At the DFT (r2SCAN) level, NiFeCaP2 in I-4m2 shows a d ln M/d ln V of 1.02 and a bulk modulus of 51.4 GPa.
According to DFT (r2SCAN), Mn4MoNb in F-43m has a d ln M/d ln V of 1.57 and a bulk modulus of 118 GPa.